Simulation summary

[HISS] oxygen vacancy near the a-Al₂O₃/β-Ga₂O₃(2̄01) interface, 5.0 Å into the amorphous Al2O3 from interface 1, at a site bonded to 3 Al (remark: one site in one model; shallow levels aren't counted; a lower structure may be missing): lowest-formation-energy charge state, E_F at VBM of β-Ga₂O₃ = 2 e, stable charge with the Fermi level at the CBM of β-Ga₂O₃ = 0.00 e
[TASK] oxygen vacancy near the a-SiO₂/β-Ga₂O₃(2̄01) interface, 3.0 Å into the β-Ga2O3 from interface 2, at a site bonded to 4 Ga (remark: one site in one model; shallow levels aren't counted; includes a wider rearrangement of the stack): lowest-formation-energy charge state, E_F at VBM of β-Ga₂O₃ = 2 e, stable charge with the Fermi level at the CBM of β-Ga₂O₃ = -1 e